Simulation summary

ZnSnPAs in R3m / DFT (r2SCAN) / energy of formation: -0.23 eV per atom
ScAlSi in I4/mmm / DFT (r2SCAN) / energy of formation: -0.61 eV per atom
Cs2ScInI4Br2 in P-1 / DFT (r2SCAN) / energy of formation: -1.68 eV per atom
Be$_{4}$IrTl in F$\bar{4}$3m / PET-OMAD-S (machine-learned potential) / energy of formation: 0.00 eV per atom
PtZnAu2 in I4/mmm / WC (remark: doubtful: it includes the strain energy of another functional's geometry) / energy of formation: -0.22 eV per atom
Ti2AlSb3 in P-4m2 / MACE-MPA-0 (machine-learned potential) / energy of formation: -0.36 eV per atom
Ca$_{4}$N$_{2}$HI in R$\bar{3}$m / PET-MAD-S 1.6+D3(BJ) (machine-learned potential) / energy of formation: -1.25 eV per atom
Ta$_{4}$NbMo in Amm2 / MACE-MPA-0 (machine-learned potential) / energy of formation: -0.07 eV per atom
Zr$_{4}$AlB$_{7}$ in P$\bar{6}$m2 / PET-OMAD-S (machine-learned potential) / energy of formation: -0.85 eV per atom
CaPtSn$_{2}$Si in I4mm / DFT (PBEsol) / energy of formation: -0.58 eV per atom
BaLaCu2Ge2 in P4mm / DFT (r2SCAN) / energy of formation: -0.50 eV per atom
NiAl$_{4}$Pb in P4/mmm / PET-OMat-S (machine-learned potential) / energy of formation: -0.10 eV per atom
Ba$_{2}$Ag$_{2}$S$_{3}$O in Fmmm / DFT (PBEsol) / energy of formation: -1.12 eV per atom
OsPSb in Pmn21 / DFT (PBEsol) / energy of formation: -0.27 eV per atom
HfSiP2 in Pm / DFT (r2SCAN) / energy of formation: -0.77 eV per atom
ZrNiSi in Pnma / DFT-LDA (remark: doubtful: it includes the strain energy of another functional's geometry) / energy of formation: -0.98 eV per atom